First-principles data

DFT (r2SCAN) predicts that an O atom (bonded to 3 Ga and 1 Zn; 3.68 Å from the defect) at an O vacancy holding two H (charge 0; as two H on metals; the missing O was bonded to 2 In, 1 Ga and 1 Zn; nearest metals Ga at 2.1 Å, In at 2.2 Å, Zn at 2.3 Å, In at 2.5 Å and Zn at 3.2 Å) in InGaZnO4 with an amorphous structure (remark: such values missed their lab check; a learned potential made the glass) has an oxygen-17 quadrupolar coupling C_Q of -3.15 MHz and a quadrupolar asymmetry parameter ηQ of 0.26.